First-principles data

compound  space group  method  result
Sr5In2Sn  I4/mcm  r²SCAN  density of states at the Fermi energy including spin-orbit interaction 0.70 per eV per atom
Y5Sn4  P63/mcm  r²SCAN  density of states at the Fermi energy including spin-orbit interaction 0.55 per eV per atom
Ta4Nb3Fe  P4/mmm  r²SCAN  density of states at the Fermi energy including spin-orbit interaction 1.07 per eV per atom; cohesive energy including spin-orbit coupling 6.71 eV/atom
ScAuZnGa  F-43m  r²SCAN  density of states at the Fermi energy including spin-orbit interaction 0.28 per eV per atom
TiTa4B6  Cmmm  r²SCAN  density of states at the Fermi energy including spin-orbit interaction 0.18 per eV per atom; cohesive energy including spin-orbit coupling 7.47 eV/atom
Ba2SnBi4  I4/mmm  r2SCAN+rVV10  density of states at the Fermi energy including spin-orbit interaction 0.51 per eV per atom
ZrAu4Ga2  R-3m  r²SCAN  density of states at the Fermi energy including spin-orbit interaction 0.47 per eV per atom
SrMgSn  P63mc  r²SCAN  density of states at the Fermi energy including spin-orbit interaction 0.06 per eV per atom
Rh5Pt4  I4/mmm  r²SCAN  density of states at the Fermi energy including spin-orbit interaction 1.52 per eV per atom; cohesive energy including spin-orbit coupling 5.23 eV/atom
Pt3Zn2Al  Cmmm  r²SCAN  density of states at the Fermi energy including spin-orbit interaction 0.20 per eV per atom; cohesive energy including spin-orbit coupling 4.43 eV/atom
AgMnIrO6  P-31c  r²SCAN  density of states at the Fermi energy including spin-orbit interaction 0.30 per eV per atom
Zr3Co2PtAl3  P-62m  r²SCAN  density of states at the Fermi energy including spin-orbit interaction 0.52 per eV per atom; cohesive energy including spin-orbit coupling 5.37 eV/atom
Ti5Fe4Ir  P4/mmm  r²SCAN  density of states at the Fermi energy including spin-orbit interaction 0.55 per eV per atom; cohesive energy including spin-orbit coupling 5.19 eV/atom
NiPd2Au  R-3m  r²SCAN  density of states at the Fermi energy including spin-orbit interaction 0.54 per eV per atom
BiGaTi2S6  P21/m  r²SCAN  density of states at the Fermi energy including spin-orbit interaction 0.15 per eV per atom
YScCu2Sn2  P3m1  r²SCAN  density of states at the Fermi energy including spin-orbit interaction 0.14 per eV per atom
YSc4Pt5  P4/mmm  r²SCAN  density of states at the Fermi energy including spin-orbit interaction 0.45 per eV per atom; cohesive energy including spin-orbit coupling 5.86 eV/atom
CaPtIn  P-62m  r²SCAN  density of states at the Fermi energy including spin-orbit interaction 0.50 per eV per atom
Hf3GaN  Cmcm  r²SCAN  density of states at the Fermi energy including spin-orbit interaction 0.49 per eV per atom
Sc3HfPt4  Pmmm  r²SCAN  density of states at the Fermi energy including spin-orbit interaction 0.54 per eV per atom; cohesive energy including spin-orbit coupling 6.05 eV/atom
Ca2AgSn  P4/mmm  r²SCAN  density of states at the Fermi energy including spin-orbit interaction 0.38 per eV per atom
CaYAu2  Amm2  r²SCAN  density of states at the Fermi energy including spin-orbit interaction 0.49 per eV per atom
Pb2InNpO8  Cmmm  r²SCAN  density of states at the Fermi energy including spin-orbit interaction 0.14 per eV per atom
TiTe  Pnma  r²SCAN  density of states at the Fermi energy including spin-orbit interaction 0.54 per eV per atom
FeSn2  Fddd  r²SCAN  density of states at the Fermi energy including spin-orbit interaction 0.43 per eV per atom
Sr2InHfO6  P21/c  r²SCAN  density of states at the Fermi energy including spin-orbit interaction 0.64 per eV per atom
BaIrBi2  Cmcm  r2SCAN+rVV10  density of states at the Fermi energy including spin-orbit interaction 0.51 per eV per atom
AcRhRuO6  P312  r²SCAN  density of states at the Fermi energy including spin-orbit interaction 0.15 per eV per atom
Na3Ca2TeO6  C2/m  r²SCAN  density of states at the Fermi energy including spin-orbit interaction 0.14 per eV per atom
Y3WB7  Cmcm  r²SCAN  density of states at the Fermi energy including spin-orbit interaction 0.13 per eV per atom; cohesive energy including spin-orbit coupling 6.38 eV/atom
BaAg3Sb2  C2/m  r2SCAN+rVV10  density of states at the Fermi energy including spin-orbit interaction 0.22 per eV per atom
SrLaSn2  Pmc21  r²SCAN  density of states at the Fermi energy including spin-orbit interaction 0.62 per eV per atom